Computed values

- Ca$_{2}$SnGeTe$_{4}$ [Cmmm], start: r²SCAN, carriers: holes: G₀W₀@r²SCAN, with spin-orbit coupling where it matters, at 300 K p-type DOS effective mass m$_{d}$* at the G₀W₀ level 0.09 mₑ
- calcium pyrotantalate (Ca$_{2}$Ta$_{2}$O$_{7}$) [Imma], start: r²SCAN, carriers: holes: G₀W₀@r²SCAN, with spin-orbit coupling where it matters, at 300 K p-type DOS effective mass m$_{d}$* at the G₀W₀ level 4.75 mₑ
- Ra$_{2}$HfO$_{4}$ [Pnma]: G₀W₀@r²SCAN, with spin-orbit coupling where it matters, at 300 K p-type DOS effective mass m$_{d}$* at the G₀W₀ level 9.98 mₑ
- hafnium tungstate (HfW$_{2}$O$_{8}$) [P-3m1], start: r²SCAN, carriers: holes: G₀W₀@r²SCAN, with spin-orbit coupling where it matters, at 300 K p-type DOS effective mass m$_{d}$* at the G₀W₀ level 13.65 mₑ
- ScRhO3 [R3c]: G₀W₀@r²SCAN, with spin-orbit coupling where it matters, at 300 K p-type DOS effective mass m$_{d}$* at the G₀W₀ level 11.94 mₑ
- Mg2InSbTe2 [P63mc]: G₀W₀@r²SCAN, with spin-orbit coupling where it matters, at 300 K p-type DOS effective mass m$_{d}$* at the G₀W₀ level 0.53 mₑ
- BaIn2P2 [P63/mmc], start: r²SCAN, carriers: holes: G₀W₀@r²SCAN, with spin-orbit coupling where it matters, at 300 K p-type DOS effective mass m$_{d}$* at the G₀W₀ level 0.23 mₑ
- MgZnAs$_{2}$ [Pca2$_{1}$], start: r²SCAN, carriers: holes: G₀W₀@r²SCAN, with spin-orbit coupling where it matters, at 300 K p-type DOS effective mass m$_{d}$* at the G₀W₀ level 0.38 mₑ
- ThHf3Zr4O16 [I-4m2], start: r²SCAN, carriers: holes: G₀W₀@r²SCAN, with spin-orbit coupling where it matters, at 300 K p-type DOS effective mass m$_{d}$* at the G₀W₀ level 5.85 mₑ
- lead metaniobate (PbNb$_{2}$O$_{6}$) [P-3]: G₀W₀@r²SCAN, with spin-orbit coupling where it matters, at 300 K p-type DOS effective mass m$_{d}$* at the G₀W₀ level 0.73 mₑ
- ScSnSe$_{3}$ [P-31m], start: r²SCAN, carriers: holes: G₀W₀@r²SCAN, with spin-orbit coupling where it matters, at 300 K p-type DOS effective mass m$_{d}$* at the G₀W₀ level 3.68 mₑ